Calculated properties

- CoPt3GeSi3 (Pm, No. 6), at 16 GPa: rev-vdW-DF2 D(E) averaged from about 0.2 eV below to about 0.2 eV above E_F 0.251 states/eV per atom
- CdGeP2 (R3m, No. 160), on the lattice of PbGeP2: r2SCAN+rVV10 D(E) averaged from about 0.2 eV below to about 0.2 eV above E_F 0.335 states/eV per atom, ⟨v_F⟩ 3.479 10⁵ m/s
- Hg4KAs3 (P4/mmm, No. 123): PBE+D3(BJ) D(E) averaged from about 0.2 eV below to about 0.2 eV above E_F 0.352 states/eV per atom
- MnTe (P63/mmc, No. 194), +2.4% biaxial strain in the (0001) plane: WC D(E) averaged from about 0.2 eV below to about 0.2 eV above E_F 1.174 states/eV per atom, ⟨v_F⟩ 2.352 10⁵ m/s, electron spin polarization in an energy window around E_F -35.13 %, maximum local spin moment 2.225 μ_B; vs experiment: unstrained MnTe (NiAs type, P63/mmc): ordered moment = 5 μB (for Mn)
- Pd3YGe (P4mm, No. 99), +3% biaxial strain in the (001) plane, other dimensions held: PBE D(E) averaged from about 0.2 eV below to about 0.2 eV above E_F 0.596 states/eV per atom, strain-induced change in total energy 18.61 meV per atom, average in-plane normal stress (+ tensile, − compressive) 5.051 GPa
- Cu2O3 (Pn-3m, No. 224): TPSS D(E) averaged from about 0.2 eV below to about 0.2 eV above E_F 0.864 states/eV per atom
- SnSi3C2Ge2 (Cm, No. 8), +2% uniaxial strain along [100]: GFN1-xTB (tight binding) D(E) averaged from about 0.2 eV below to about 0.2 eV above E_F 0.053 states/eV per atom
- Li3In2 (R-3m): PBEsol D(E) averaged from about 0.2 eV below to about 0.2 eV above E_F 0.211 states/eV per atom
- InAg2Mg (Fm-3m, No. 225), on the lattice of LiAg2In: SCAN D(E) averaged from about 0.2 eV below to about 0.2 eV above E_F 0.185 states/eV per atom, ⟨v_F⟩ 15.06 10⁵ m/s
- Pd2Te2SeS (P3m1, No. 156): PBE+D3(BJ) D(E) averaged from about 0.2 eV below to about 0.2 eV above E_F 0.422 states/eV per atom, orientationally averaged unscreened plasma frequency 4.999 eV, basal-plane Drude plasma energy ħω_p 5.240 eV, Drude plasma energy ħω_p along the c axis 4.477 eV, direction-averaged ρλ 13.42 10⁻¹⁶ Ω m², in-plane ρλ product 12.25 10⁻¹⁶ Ω m²
- CuCaOS (Pmmm, No. 47): PBE (remark: doubtful) D(E) averaged from about 0.2 eV below to about 0.2 eV above E_F 0.255 states/eV per atom
- Cu2S (I41/amd, No. 141): PBEsol D(E) averaged from about 0.2 eV below to about 0.2 eV above E_F 0.062 states/eV per atom
- ThSb2 (P4/nmm, No. 129), -0.75% biaxial strain in the (110) plane: PBEsol D(E) averaged from about 0.2 eV below to about 0.2 eV above E_F 0.383 states/eV per atom, strain-induced change in total energy 1.818 meV per atom, average in-plane normal stress (+ tensile, − compressive) -1.304 GPa
- MoNbCN (R3m, No. 160), -3% biaxial strain in the (0001) plane, other dimensions held: WC D(E) averaged from about 0.2 eV below to about 0.2 eV above E_F 0.419 states/eV per atom, ⟨v_F⟩ 5.507 10⁵ m/s, strain-induced change in total energy 47.25 meV per atom, average in-plane normal stress (+ tensile, − compressive) -23.96 GPa
- Ta2MoN3 (P-62m): PBE D(E) averaged from about 0.2 eV below to about 0.2 eV above E_F 0.580 states/eV per atom, electron spin polarization in an energy window around E_F 27.99 %, maximum local spin moment 0.298 μ_B, orientationally averaged unscreened plasma frequency 4.218 eV, basal-plane Drude plasma energy ħω_p 3.574 eV, Drude plasma energy ħω_p along the c axis 5.275 eV
- GaV6Si (Pm-3, No. 200), -4.5% biaxial strain in the (001) plane, other dimensions held: PBEsol D(E) averaged from about 0.2 eV below to about 0.2 eV above E_F 1.329 states/eV per atom, strain-induced change in total energy 80.98 meV per atom, average in-plane normal stress (+ tensile, − compressive) -25.50 GPa
- Al: LDA D(E) averaged from about 0.2 eV below to about 0.2 eV above E_F 0.379 states/eV per atom, ⟨v_F⟩ 15.00 10⁵ m/s, polycrystalline shear modulus in the Voigt-Reuss-Hill approximation 34.89 GPa, Young's modulus (Voigt–Reuss–Hill average) 91.99 GPa, elastic stiffness c11 124.5 GPa, elastic stiffness c12 64.32 GPa; vs experiment: shear modulus = 25 GPa (approximate), Young's modulus = 69 GPa (293 K), C11 = 108.2 GPa (fcc, single crystal, 298 K), C12 = 60.7 GPa (fcc, 298 K)
- perovskite-type Rh3GdB, -3.6% uniaxial strain along [001], other dimensions held: PBE D(E) averaged from about 0.2 eV below to about 0.2 eV above E_F 0.658 states/eV per atom, electron spin polarization in an energy window around E_F 0.53 %, maximum local spin moment 7.035 μ_B
- ZrHf2C2N (P-3m1, No. 164): LAK D(E) averaged from about 0.2 eV below to about 0.2 eV above E_F 0.146 states/eV per atom
- Ti5Se4 (I4/m, No. 87), +1.5% biaxial strain in the (001) plane, other dimensions held: r2SCAN D(E) averaged from about 0.2 eV below to about 0.2 eV above E_F 0.754 states/eV per atom, strain-induced change in total energy 5.551 meV per atom, average in-plane normal stress (+ tensile, − compressive) 3.042 GPa
- CdLiH2 (P4/mmm, No. 123), at 2.5 GPa: r2SCAN D(E) averaged from about 0.2 eV below to about 0.2 eV above E_F 0.161 states/eV per atom, ⟨v_F⟩ 9.264 10⁵ m/s
- In2AlAsBi2 (P3m1, No. 156), at 2 GPa: r2SCAN D(E) averaged from about 0.2 eV below to about 0.2 eV above E_F 0.043 states/eV per atom
- rock-salt HfN: WC D(E) averaged from about 0.2 eV below to about 0.2 eV above E_F 0.298 states/eV per atom, ⟨v_F⟩ 11.11 10⁵ m/s
- TiGeSi (F222, No. 22): LDA D(E) averaged from about 0.2 eV below to about 0.2 eV above E_F 0.374 states/eV per atom